With DFT-HSE06, we obtain for ordered BeSe₀.₅S₀.₅ (P-4m2) a calculated lowest direct bandgap of 3.63 eV and a calculated SOC-corrected band gap of 3.29 eV.
Calculations on Bi2SnSe4 (R-3m) with DFT-HSE06 yield a calculated lowest direct bandgap of 0.74 eV and a calculated SOC-corrected band gap of 0.19 eV.
Calculations on GaBF₄ (I-42m) with DFT-HSE06 yield a calculated lowest direct bandgap of 6.23 eV and a calculated SOC-corrected band gap of 6.05 eV.
Calculations on AgZn₂AlO₄ (silver zinc aluminum oxide) (I-42m) with DFT-HSE06 yield a calculated lowest direct bandgap of 2.43 eV.
Calculations on GeO (P2₁2₁2₁) with DFT-HSE06 yield a calculated lowest direct bandgap of 1.70 eV and a calculated SOC-corrected band gap of 1.67 eV.
With DFT-HSE06, we obtain for Cs3PdBr5 (P4/mbm) a calculated lowest direct bandgap of 2.94 eV.
Calculations on HgAg₂SiTe₃Se (Cm) with DFT-HSE06 yield a calculated lowest direct bandgap of 0.93 eV.
Calculations on In₂AlN₃ (indium aluminum nitride) (Cmc2₁) with DFT-HSE06 yield a calculated lowest direct bandgap of 2.06 eV.
Calculations on BaSn₂P₂ (barium tin phosphide) (R-3m) with DFT-HSE06 yield a calculated lowest direct bandgap of 0.92 eV and a calculated SOC-corrected band gap of 0.67 eV.
With DFT-HSE06, we obtain for Zn₂HgSe₂S (Cmc2₁) a calculated lowest direct bandgap of 1.72 eV.
With DFT-HSE06, we obtain for ordered Mg₀.₄Cd₀.₂Zn₀.₄S (Cm) a calculated lowest direct bandgap of 3.60 eV and a calculated SOC-corrected band gap of 3.58 eV.
Calculations on SnZnCu₂Te₃S (Cm) with DFT-HSE06 yield a calculated lowest direct bandgap of 0.65 eV and a calculated SOC-corrected band gap of 0.38 eV.
With DFT-HSE06, we obtain for PdSO4 (C2/c) a calculated lowest direct bandgap of 3.15 eV and a calculated SOC-corrected band gap of 3.15 eV.
With DFT-HSE06, we obtain for GaAs (gallium arsenide) a calculated lowest direct bandgap of 1.36 eV. Measurements on it find a band gap of 1.4 eV (300 K).
With DFT-HSE06, we obtain for MgTe (magnesium telluride) (Fm-3m) a calculated lowest direct bandgap of 3.04 eV and a calculated SOC-corrected band gap of 0.77 eV. As measured, MgTe (zincblende, F-43m) has a band gap of 3.4 eV (direct, low temperature).
With DFT-HSE06, we obtain for AgMgGaTe₃ (silver magnesium gallium telluride) (Cm) a calculated lowest direct bandgap of 1.04 eV, a calculated SOC-corrected band gap of 0.93 eV, a theoretical density of 5.06 g/cm^3 and an energy above the lowest-energy combination of other phases of 27 meV/atom.